Formula	Space group	System	Theory	Remark	Result
monoclinic In<sub>2</sub>AlGa<sub>3</sub>As<sub>4</sub>Sb<sub>2</sub>	Cm	-	r2SCAN	-	maximum zone-centre vibrational frequency of the computational cell 350.4 cm-1; mixing energy relative to InGa<sub>2</sub>As<sub>2</sub>Sb and InAl<sub>2</sub>As<sub>2</sub>Sb in the Cm structure 8.465 meV per atom
tetragonal TiNbPt<sub>6</sub>	P4/mmm	on the lattice of TiNbRu6	r2SCAN	-	density of states within about 0.2 eV of the Fermi energy 0.923 states/eV per atom
triclinic CrWCl<sub>4</sub>F<sub>2</sub>	P-1	-	PBEsol	-	average bond length from Cl to its 2 closest atoms 2.383 Å
tetragonal Cd<sub>2</sub>SiS<sub>4</sub>	I-42m	+1% uniaxial strain along [100]	r2SCANh	-	theoretical minimum direct band gap 3.671 eV
monoclinic NbVB<sub>8</sub>	C2/m	at 3 GPa	r2SCAN	without LO-TO splitting	highest phonon wavenumber at q = 0 (without LO–TO splitting) 897 cm-1
tetragonal BaNiRhP<sub>2</sub>	I-4m2	-	MACE-MPA-0 (machine-learned potential)	-	V/N 19.7 Å³/atom
hexagonal ZrNi<sub>3</sub>Si<sub>2</sub>	P6/mmm	-	HSE06	-	theoretical E<sub>g</sub> 0.00 eV
Y6AlSn	P4/mmm	on the lattice of Sc6AlSn	BEEF-vdW	-	density of states within about 0.2 eV of the Fermi energy 0.996 states/eV per atom